First-principles data

At the transition-state theory on rev-vdW-DF2//r²SCAN+rVV10 level, tetrakis(tert-butoxo)hafnium adsorbed on a full inhibitor layer of 3-hexyne (bound by hexyne → C6H9* + ½ H2; 2.7 per nm²) on clean (111) facet of Cu (1.48 nm² supercell, gas pressure 10 Pa) (remark: not checked against measurements; the inhibitors move aside, over an unknown barrier; with estimated vibrations) shows a log10 of the fractional coverage of physisorbed or chemisorbed intact molecules in equilibrium with the gas at 250 °C, not counting reactions of -9.3.

According to HSE06-D3//r²SCAN+rVV10, Hf(OMe)4 adsorbed on diamond(100)-(2×1), with one H on each dimer atom (0.99 intact molecules per nm²) (remark: not checked against measurements; counts from the monomer, though the vapour can be largely dimers) has an adsorbate binding energy Eb (more negative = stronger binding) of -0.58 eV.